Simulation summary

Ba6ZnRu2O12 in C2/m by r2SCAN => mean Bader basin volume (Ba) 23.2 Å³, mean Bader basin volume (Zn) 8.8 Å³, mean Bader basin volume (Ru) 9.7 Å³, mean Bader basin volume (O) 13.4 Å³
C6H6CuIN2O in P21/c by r²SCAN+rVV10 => mean Bader charge (Cu) 0.44 e, mean Bader charge (C) 0.28 e, mean Bader charge (O) -0.78 e, mean Bader charge (N) -1.01 e, mean Bader charge (H) 0.18 e, mean Bader charge (I) -0.44 e
In4Br7 in R-3m by HSE06 => calculated band gap 2.95 eV
Sr₈PtAu₂N in P2/m, no. 10 by r2SCAN => electrons per atom (filled shells, Pt 5d) 9.6, band centre from the Fermi level (filled shells, Pt 5d) -2.97 eV, electrons per atom (filled shells, Au 5d) 9.9, band centre from the Fermi level (filled shells, Au 5d) -4.75 eV, electrons per atom (filled shells, N 2p) 4.9, band centre from the Fermi level (filled shells, N 2p) -2.09 eV